Task: estimate the HSE06 result for the V_Si–Te_Si pair in diamond cubic Si [Fd-3m] (charge 0, spin 1, about C3v symmetry, nucleus: Si with 4 Si at 2.36 to 2.37 Å, 3.97 Å from the atom with the most spin, mean of 6 alike) (remark: the ground state is unsure; the isotropic part lacks core polarization).
Answer: ²⁹Si HFC Axx (principal value of smallest magnitude) -9.30 MHz, ²⁹Si A-tensor principal component of second-largest magnitude -9.61 MHz and ²⁹Si principal hyperfine coupling constant of largest magnitude -15.8 MHz

Q: What does HSE06 give for a vanadium substitutional on Si paired with a C antisite on the Si site in 4H-SiC (4H polytype, charge -1, spin 1, on the quasi-cubic site of Si and the quasi-cubic site of Si, about C1 symmetry, nucleus: Si with 4 C at 1.85 to 1.91 Å, 3.17 Å from the atom with the most spin) (remark: the isotropic part lacks core polarization)?
A: The ²⁹Si HFC Axx (principal value of smallest magnitude) is -13.3 MHz, the ²⁹Si A-tensor principal component of second-largest magnitude is -13.5 MHz and the ²⁹Si principal hyperfine coupling constant of largest magnitude is -15.8 MHz.